## S8Sn2Zr3 (C2/m, no. 12), p-type carriers
r²SCAN+SOC results
remark: The undoped crystal's own electrons and holes change the coefficient by 10 μV/K or more up to 10¹⁸ per cm³ at 600 K and up to 10¹⁹ at 900 K, and the second set's often at heavier doping and lower temperature too. Those values hang on the gap, and on giving electrons and holes the same relaxation time. r2SCAN usually makes a gap too narrow. HSE06 gives these bands a gap of 1.03 eV
S (900 K, doping 1e+18 cm⁻³): 179 μV K⁻¹
S (900 K, doping 1e+19 cm⁻³): 408 μV K⁻¹
S (900 K, doping 1e+20 cm⁻³): 266 μV K⁻¹
S (900 K, doping 1e+21 cm⁻³): 104 μV K⁻¹

## Sc2Te3 (Fddd, no. 70), electrons in the conduction band
r²SCAN+SOC results
remark: The undoped crystal's own electrons and holes change the coefficient by 10 μV/K or more up to 10²⁰ per cm³ at 300 K, up to 10²⁰ at 600 K and up to 10²⁰ at 900 K, and the second set's often at heavier doping and lower temperature too. Those values hang on the overlap, and on giving electrons and holes the same relaxation time. r2SCAN can close a real gap. HSE06 gives these bands a gap of 0.26 eV
S (900 K, doping 1e+18 cm⁻³): -14 μV K⁻¹
S (900 K, doping 1e+19 cm⁻³): -23 μV K⁻¹
S (900 K, doping 1e+20 cm⁻³): -97 μV K⁻¹
S (900 K, doping 1e+21 cm⁻³): -86 μV K⁻¹

## SZn (P3m1, no. 156), electrons in the conduction band
r²SCAN+SOC results
S (900 K, doping 1e+18 cm⁻³): -432 μV K⁻¹
S (900 K, doping 1e+19 cm⁻³): -240 μV K⁻¹
S (900 K, doping 1e+20 cm⁻³): -87 μV K⁻¹

## O7Si2Y2 (Pnma, no. 62), electrons in the conduction band
HSE06+SOC results
S (900 K, doping 1e+18 cm⁻³): -541 μV K⁻¹
S (900 K, doping 1e+19 cm⁻³): -345 μV K⁻¹
S (900 K, doping 1e+20 cm⁻³): -162 μV K⁻¹
S (900 K, doping 1e+21 cm⁻³): -41 μV K⁻¹